Formula; Symmetry; Case; Method; Remark; Result
gaseous AuCl(PMe3); -; name: chloro(trimethylphosphine)gold; ωB97M-V//ωB97X-D3(BJ); "not checked against measurements; the ion is at best metastable"; VDE (anion optimizes to a loose complex of fragments) 2.44 eV
diamond cubic Si; Fd-3m, no. 227; B-H pair (B(Si)–H(i)), defect charge 0, point group C3v; RPBE at r2SCAN's lattice; -; H-B bond distance at the defect in the 64-site cell with one k-point 1.326 angstrom